First-principles data

Formula  Symmetry  System  Functional  Theoretical band-gap energy [eV]
Ga₂Al₄AsBi₅  P3m1  (112̄0) biaxial strain, ε = +1%  vdW-DF2  0.00
ScNiGa  P6̄2m  under uniaxial strain of -3% in the [11̄00] direction  r²SCAN  0.00
As₅SbS₄Te₅  P3m1  -  r2SCAN+D3(BJ)  0.00
CaH₂  Fm3̄m  (001) biaxial strain, ε = +0.5%  r²SCAN  0.58
CaGa₄O₇  C2/c  -  r2SCAN50  7.83
Ru₂In₃Pb  Pmmm  -  HSE03+SOC  0.00
Sn₃Pb₃Se₂Te₄  Cm  -  SCAN  0.31
YScCu₂Te₄  P2/m  -  AM05  0.00